Simulation summary

compound	space group	theory	E_f [eV per atom]
MgPtCd₄	F4̄3m, no. 216	DFT (r2SCAN)	-0.01
Y2Co3Sn	P63/mmc	DFT (PBEsol)	-0.32
Ni₅VO₈	F4̄3m, no. 216	r2SCAN+U	-1.46
KAlSe₂	I4/mcm, no. 140	r2SCAN+rVV10	-1.32
LiFeTiO₄	Cm, no. 8	r2SCAN+U	-2.52
LaCuZnP₂	P3m1, no. 156	r2SCAN+rVV10	-0.91
Ti₂VSi₄Sb₂	Cmcm, no. 63	DFT (PBE)	-0.44
SrMgSn	Pnma, no. 62	hybrid DFT (HSE06)	-0.64